Al2EuLaO6 (R32) by DFT (PBE) → largest site-resolved magnetic moment 6.12 μB, μ_0M 0.64 T, Fermi-level spin polarization magnitude 100 %, ferromagnetic stabilization energy relative to the lowest competing magnetic order 55 meV per magnetic atom
HfLuO6Ta (C2/c) by hybrid DFT (HSE06) → calculated bandgap energy 5.7 eV
CuF6FeTl2 (I4/mmm) by r2SCAN+U → volume 15 Å^3/atom
yellow-phase CsSnI3 (Pnma) by hybrid DFT (HSE06) → calculated smallest valence-to-conduction band separation at the same k-point 2.76 eV
Cl3H4NSe2 (P-1), species: HCl, start: crystal by r2SCAN+D4 → theoretical gravimetric HCl release capacity 38.7 %
Cl2S2Ta (C2/m) by DFT (PBE) → ρ 3.93 g/cm³, formation energy with respect to competing phases 52 meV per atom, E_coh 4.45 eV/atom
As2Mn6Sn4Ti (P6/mmm) by DFT (r2SCAN) → volume 18 Å^3/atom
BaNiO6Te (P312) by r2SCAN+rVV10 → E_f -1.7 eV/atom
BaCuGdTe3 (Cmcm) by DFT (r2SCAN) → bulk elastic modulus 38 GPa
ThNBr (P4/nmm), no spin by DFT (r2SCAN) → G 28 GPa, Young's modulus 68 GPa
LaO6PaRa2 (P2_1/c) by hybrid DFT (HSE06) → calculated bandgap energy 5.3 eV
Ac2O6TiZn (Fm-3m) by DFT (r2SCAN) → E_f -3.3 eV/atom
Al3BN4 (Pm) by hybrid DFT (HSE06) → calculated bandgap energy 5.7 eV
InNbO3 (Fd-3m) by DFT (r2SCAN) → ρ 5.74 g/cm³, formation energy with respect to competing phases 69 meV per atom, E_coh 5.75 eV/atom, D(E_F) 0.05 per eV per atom
LiO4ScTi (Pmc2_1) by DFT (r2SCAN) → E_f -3.3 eV/atom
Ag15Gd4In5 (R3m) by DFT (r2SCAN) → E_f -0.2 eV/atom